a-InGaZnO4 at a low density of 5.24 g/cm³, O atom (bonded to 2 Ga and 1 Zn at 1.83 to 2.04 Å), no defects, quench #6 by LAK on r²SCAN geometries (remark: such values missed their lab check; a learned potential made the glass) → NQCC C_Q for ¹⁷O 4.76 MHz